Q: What does SCAN+rVV10 give for CsRbH2Br2Cl2 [C2, #5]?
A: The mean electron effective mass is 0.40 m_e.

Task: estimate the PBEsol result for a thin (110)-oriented layer of Sr2MgAu (about 8 Å thick, orientation given in the ordered crystal's axes, with copper in place of the outermost gold) (remark: doubtful).
Answer: density of states within about 0.2 eV of the Fermi level 0.880 states/eV per atom

Task: estimate the HSE06 result for a (0001) slab of VMo4 [R-3m, #166] (13.4 Å thin film).
Answer: theoretical band gap 0.00 eV

Q: What does r2SCAN give for the point defect Sb_W (site 2 of 3) in TaW3N4 [Pmm2, #25] (1 out of 12)?
A: The density of states within about 0.4 eV of the Fermi level is 0.325 states/eV per atom.

Task: estimate the HSE06 result for the point defect Ba_i⁰ in BaSrPt8B2 [P6/mmm, #191] (36-atom simulation cell, with respect to the elemental phases) (remark: doubtful: it includes the strain energy of another functional's geometry).
Answer: formation energy 3.83 eV

Q: What does PBEsol give for a (010) slab of La2PdIn2 [C2/m, #12] (8.0 Å thin film)?
A: The work function is 3.07 eV.

Q: What does PBEsol give for the point defect V_B⁰ in Ti4BN2 [Cmcm, #63] (periodic cell with 42 atoms)?
A: The density of states within about 0.4 eV of the Fermi level is 0.506 states/eV per atom.

Q: What does mBEEF give for the point defect V_Bi⁰ in Mg2AlBiO6 [R3, #146] (40-atom simulation cell, with respect to the elemental phases) (remark: doubtful: it includes the strain energy of another functional's geometry)?
A: The formation energy is 8.35 eV.

Q: What does HSEsol give for Ba2SeTe [R-3m, #166]?
A: The theoretical band gap is 2.33 eV.

Task: estimate the PBEsol+DMFT result for the point defect B_i⁰ in Mn2ZnGa [P4/mmm, #123] (periodic cell with 32 atoms).
Answer: largest lasting moment of a d shell in the paramagnet 3.032 μB and largest instantaneous moment of a d shell 3.292 μB

Q: What does r2SCAN give for a (11-20) slab of BaCdOS [P63mc, #186] (4.2 Å thin film)?
A: The theoretical smallest direct gap is 2.791 eV.

Task: estimate the HSE06 result for CaY3Ag4 [P4/mmm, #123].
Answer: density of states within about 0.4 eV of the Fermi level 0.599 states/eV per atom

Task: estimate the PBEsol+DMFT result for the point defect Ge_Al in Fe3Al [I4/mmm, #139] (1 out of 8).
Answer: largest lasting moment of a d shell in the paramagnet 2.243 μB and largest instantaneous moment of a d shell 2.553 μB

Q: What does r2SCAN give for Nb14WRh [Cmmm, #65]?
A: The density of states within about 0.4 eV of the Fermi level is 1.038 states/eV per atom.

Task: estimate the MVS result for a (010) slab of BaSi [Pnma, #62] (4.1 Å thin film).
Answer: density of states within about 0.2 eV of the Fermi level 0.917 states/eV per atom

Task: estimate the SevenNet-0 (machine-learned potential) result for Hf4Mn2Ir4NiPtAl4 [I-42m].
Answer: transverse speed of sound in a polycrystal 0.956 km/s and elastic Debye temperature 130.8 K

Task: estimate the r2SCAN result for a (110) slab of Y5Bi4S [I4/m, #87] (20.4 Å thin film).
Answer: mean distance to the nearest neighbour 2.975 Å, distance between the film's outermost nuclei 19.63 Å and shortest distance between two atoms 2.727 Å

Task: estimate the PET-OMat-S (machine-learned potential) result for the point defect In_Au⁰ in Au4In [C2/m, #12] (30-atom supercell, Au-rich conditions).
Answer: formation energy 0.55 eV

Q: What does r2SCAN+rVV10 give for a (110) slab of YNiF5 [C2/c, #15] (10.1 Å thin film) (remark: not the ground state)?
A: The electron affinity is 5.17 eV.

Task: estimate the PBEsol result for La2Pd6P [R-3m] (remark: without LO-TO splitting).
Answer: highest zone-center phonon frequency 353 cm-1

Q: What does r2SCAN give for the point defect Ag_Hf in B1 HfC (1 out of 16)?
A: The lattice constant a is 4.638 Å, the mean distance from the doped site to its 6 nearest neighbours is 2.404 Å and the change in volume per atom is 0.242 %.

Q: What does r2SCAN give for a neutral Ag-on-In antisite in CaAuAgIn [F-43m] (32-atom cell)?
A: The density of states within about 0.4 eV of the Fermi level is 0.361 states/eV per atom.

Q: What does r2SCAN give for the (110) surface of Ti2Se [C2/m] (9.8 Å film)?
A: The density of states within about 0.2 eV of the Fermi level is 0.904 states/eV per atom.

Task: estimate the PBEsol result for Ni4Au3In2 [C2/m, #12].
Answer: density of states within about 0.4 eV of the Fermi level 0.674 states/eV per atom and highest zone-centre vibration of the computed cell 213.7 cm⁻¹

Q: What does AM05 give for SrCaTe4 [P4/nbm, #125] (remark: doubtful: it includes the strain energy of another functional's geometry)?
A: The formation energy is -1.07 eV/atom.

Task: estimate the MACE-MPA-0 (machine-learned potential) result for Cl substituting for O in Nb2O2F3 [C2/c] (1 in 8).
Answer: substitution energy 3.41 eV

Task: estimate the PBEsol result for a (110) slab of Ta3V2C5 [I4/mmm, #139] (8.7 Å thin film).
Answer: work function 3.83 eV

Q: What does r2SCAN give for YGaCO [C2/m, #12]?
A: The lattice constant a is 6.020 Å, the lattice constant b is 3.476 Å, the lattice constant c is 10.65 Å, the density is 5.664 g/cm³, the mean distance to the nearest neighbour is 2.096 Å and the mean distance from Ga to its 4 nearest neighbours is 2.072 Å.

Q: What does MACE-MPA-0 (machine-learned potential) give for HfFeIr2CoNiGa2 [I212121, #24]?
A: The bulk modulus is 199 GPa.

Task: estimate the AM05 result for the (11-20) surface of SrLaPt2As2 [P-3m1] (4.3 Å film).
Answer: density of states within about 0.2 eV of the Fermi level 0.358 states/eV per atom

Task: estimate the rVV10 result for Ca2PbI6 [P-31m, #162].
Answer: bulk modulus 17 GPa

Task: estimate the HSE03 result for a (110) slab of TiTa4Mo5 [P4/mmm, #123] (9.0 Å thin film).
Answer: work function 4.72 eV